Calculated properties

We ran HSE06+D3 on triclinic C6H6N4O2 (space group P-1) and found that its calculated smallest direct gap is 4.039 eV.

When LiSn2Cl5 (space group P1) (+2% biaxial strain in the (001) plane) is calculated with hybrid DFT (HSE06), the calculated smallest direct gap is 3.370 eV.